Calculated properties

Formula, System, Method, Remark, Result
reaction Rh(hfac)(CO)2* + H* → Rh(CO)2* + Hhfac* on Rh(211), "Hhfac: hexafluoroacetylacetone (enol), hfac: hexafluoroacetylacetonate", r²SCAN+rVV10//rev-vdW-DF2, this method puts whole depositions too far uphill; the slab's lower magnetic state isn't used, reaction energy (each species adsorbed separately) -0.34 eV
reaction AlH(CH3)2* → AlH(CH3)* + CH3* on Al/Ni-terminated NiAl(110) precovered with 3.0 (EtCp) per nm², 1.64 nm² of surface per periodic cell, optB88-vdW//rev-vdW-DF2, this method puts whole depositions too far uphill; an adsorbed state may be short-lived, reaction energy (each species adsorbed separately) 0.56 eV
Ge(100)-(2×1) passivated with one I per dimer atom (two per dimer), "etch step (*Ge)2(*GeI)GeI + I(g) → (*Ge)2GeI2 + *GeI• (I• breaking the Ge-Ge dimer bond), simulation cell with a 1.28 nm² cross-section parallel to the surface", r²SCAN+rVV10, "not checked against measurements; a ligand bridges two atoms, which the equation doesn't show; other bonds change too; the product isn't quite the equation's; without the halogen atom's spin-orbit coupling", reaction energy (from the separated reactants to the product) -0.21 eV
reaction Al(dmap)* → Al* + dmap* on Al-terminated Ni2Al3(10-11), dmap: 1-dimethylamino-2-propoxide, r²SCAN+rVV10//rev-vdW-DF2, this method puts whole depositions too far uphill, reaction energy (each species adsorbed separately) -0.38 eV
Si0.5Ge0.5(100) 2×1 with a single Cl bonded to each dimer atom, "etch step (*Ge)2(*SiCl)GeCl + Cl(g) → Ge-Cl-Si, with the radical bridging the two atoms whose bond has parted (Cl• breaking the Ge-Si dimer bond, from the Ge side), initial-state d(Ge–Cl) = 2.16 Å, d(Ge–Ge) = 2.44, 2.45 Å, d(Ge–Si) = 2.47 Å, 1.22 nm² surface cell", rev-vdW-DF2//r²SCAN+rVV10, not checked against measurements; its electronic state is in doubt; one random arrangement of the alloy; other bonds change too; without the halogen atom's spin-orbit coupling, reaction energy (from the separated reactants to the product) -1.59 eV
CH3NH2* → CH3* + NH2* on the Al/Cu-terminated θ-CuAl2(101) surface, -, r²SCAN+rVV10//rev-vdW-DF2, not checked against measurements, reaction energy (each species adsorbed separately) -0.88 eV
HCOOH* dissociation to CHOH* and O* on the Ru(0001) surface at a Cp precoverage of 1.9 nm⁻², 1.59 nm² of surface per periodic cell, r²SCAN+rVV10//rev-vdW-DF2, not checked against measurements; an adsorbed state may be short-lived, reaction energy (each species adsorbed separately) -0.73 eV
surface reaction CoCl2_ad → CoCl_ad + Cl_ad on Si-terminated CoSi2(111) in the presence of 5.4 coadsorbed Co per nm², 1.12 nm² of surface per periodic cell, r²SCAN+rVV10//rev-vdW-DF2, this method puts whole depositions too far uphill; may include the slab's own magnetism, reaction energy (each species adsorbed separately) 0.37 eV
elementary step SiF2I2* → SiF2I* + I* at the Si/Ti-terminated (0001) surface of Ti5Si3, -, optB88-vdW//rev-vdW-DF2, not checked against measurements; the program warned about an electronic state; an adsorbate has partly split, reaction energy (each species adsorbed separately) -1.84 eV
dissociation of Al(N(CH3)2)2Cl* into Al(N(CH3)2)2* and Cl* on Al/Ru-terminated RuAl(110), -, RPBE//rev-vdW-DF2, this method puts whole depositions too far uphill, reaction energy (each species adsorbed separately) 0.56 eV
amorphous Zn2SiO4, "reaction Si-O + NH3 → Si-NH2 + H-O of one molecule with one Si-O bond, lowest found in a search over such bonds", PBE0-D3(BJ) on r²SCAN+rVV10 geometries, the same calculation in r2SCAN+rVV10 missed its lab check on reaction energies; a learned potential made the glass; the search is unsure in glasses with a metal, "reaction energy (from the free gas and the empty glass, negative if favourable) -0.32 eV"
elementary step CH2CH(CH)O* + O* → CHCH(CH)O* + OH* on Ir(100), -, RPBE//rev-vdW-DF2, not checked against measurements, reaction energy (each species adsorbed separately) -0.14 eV
H-terminated InN(0001) apart from the reaction site, "reaction OH* + H* → O* + H2(g) (elimination from an adsorbed fragment; the group's H leaves with the other site's H) at two neighbouring top atoms (In-OH and In-H), 0.75 ML H coverage, 1.30 nm² surface cell", r²SCAN+rVV10, not checked against measurements; the surface rearranged as it relaxed, "reaction energy (to the separated products) 1.07 eV; reaction energy (to the adsorbed products, before desorption) 0.93 eV; desorption energy of the gaseous product 0.13 eV"
α-AlF3(01-12) at its fivefold-coordinated site, "ligand transfer F* + SiCl(CH3)3 → Cl* + SiF(CH3)3, which hands Cl to a top Al atom (originally bonded to 5 F), simulation cell with a 1.92 nm² cross-section parallel to the surface", rev-vdW-DF2//r²SCAN+rVV10, not checked against measurements; the ligand ends on another atom, reaction energy (from the separated reactants to the separated products) -0.01 eV; desorption energy of the gaseous product 0.91 eV
reaction Mo(C6H6)2* + O* → Mo(C6H6)* + cyclo[CH(O)CHCHCHCHCH]* on Mo(321), -, r²SCAN+rVV10//rev-vdW-DF2, "this method puts whole depositions too far uphill; an adsorbate's ring lies on the surface, and has nearly left its metal", reaction energy (each species adsorbed separately) 0.85 eV
"Si(100)-(2×1), with one F on each dimer atom", "etch step (*Si)2(*SiF)SiF + NF3(g) → (*Si)(*SiF)SiF2 + *Si(NF2) (NF3 breaking the Si-Si back bond), 1.18 nm² cell", HSE06-D3(BJ)//r²SCAN+rVV10 with a ωB97M-V cluster correction, not checked against measurements; other bonds change too, reaction energy (from the separated reactants to the product) -1.84 eV
the reaction SiF2I2* → SiFI2* + F* on Si-terminated ZrSi2(021) (axes c < a < b), -, r²SCAN+rVV10//rev-vdW-DF2, not checked against measurements, reaction energy (each species adsorbed separately) -1.07 eV
bare Al(111) surface, "reaction SiH3* → SiH2* + H* (further dissociation; following SiH4 → SiH3* + H*; the grafted Si is bonded to one Al of the surface), cell cross-section 1.10 nm² parallel to the surface", rev-vdW-DF2//r²SCAN+rVV10, not checked against measurements, "reaction energy (to the product, at the best site found) 0.49 eV"
"SiH3Cl(ads) → SiH3(ads) + Cl(ads) on Si-terminated tetragonal MoSi2(112), C6H6-precovered at 1.8 nm⁻²", 1.65 nm² of surface per periodic cell, rev-vdW-DF2, not checked against measurements; an adsorbed state may be short-lived, reaction energy (each species adsorbed separately) -0.83 eV
"W(110) surface reaction step Al(CH3)3Cl(s) + WO2Cl(s) → Al(CH3)2Cl(s) + WO2(CH3)Cl(s), with (s) denoting an adsorbed surface species", -, rev-vdW-DF2, this method puts whole depositions too far uphill; a bond is so stretched that an adsorbate may be little more than its pieces, reaction energy (each species adsorbed separately) 0.22 eV
"AlH(CH3)2I(ads) → AlH(CH3)I(ads) + CH3(ads) on η2-phase CuAl(001), Al/Cu-terminated, Miller indices referred to axes b < c < a", -, optB88-vdW//rev-vdW-DF2, this method puts whole depositions too far uphill, reaction energy (each species adsorbed separately) -0.42 eV
low-k organosilicate glass (SiCOH) with a 1:3 CH3:Si ratio (Si30C10O55H30 supercell), "reaction Si-CH3 + H2S → Si-SH + CH4 of one molecule with one Si-CH3 bond, lowest of all such bonds tested", PBE0-D3(BJ) on r²SCAN+rVV10 geometries, the same calculation in r2SCAN+rVV10 missed its lab check on reaction energies; the glass is a bond-switching model, "reaction energy (from the free gas and the empty glass, with the by-product removed to the gas, negative if favourable) -0.70 eV"
reaction H2* → 2 H* on Ru/Si-terminated CsCl-type RuSi(110) precovered with 8.2 Cl per nm², 0.97 nm² of surface per periodic cell, optB88-vdW//rev-vdW-DF2, "not checked against measurements; the layer rearranges into a higher form than its reference, and a lower one may exist; the surface itself rearranges; the layer rearranges into a lower form than its reference; the layer has a lower arrangement that the search missed; the search may have missed a lower arrangement of the layer", reaction energy (each species adsorbed separately) 0.58 eV
PSG with a 1:8 P:Si atomic ratio (modeled as Si32P4O74), "reaction P-O + CH3OH → P-OCH3 + H-O of one molecule with one P-O bond, for cleavage of an individual 1.59 Å P–O bond chosen for a low-lying transition state, target P bearing 4 O, departing O shared by 1 P and 1 Si, bridging angle 136°", rev-vdW-DF2 on r²SCAN+rVV10 geometries, the same calculation in r2SCAN+rVV10 missed its lab check on reaction energies; the glass is a bond-switching model, "reaction energy (from the free gas and the empty glass, negative if favourable) -0.74 eV"